Task: estimate the DFT-LDA result for a 2D sheet of MoSeTe (bilayer, 180° twist, Se on top of Mo) (remark: doubtful).
Answer: EA 3.68 eV

Q: What does r²SCAN give for a 2D sheet of BiAsSe2Te (remark: doubtful: it includes the strain energy of another functional's geometry)?
A: The ΔE_f is -0.20 eV atom⁻¹.

Q: What does GGA-PBEsol give for smithsonite (ZnCO3)?
A: The calculated band gap is 3.65 eV.

Q: What does Stillinger-Weber (force field) give for Hg4Se2TeS (P3m1) (SL with (m, n) = (1, 1))?
A: The volume is 28.6 Å³/atom.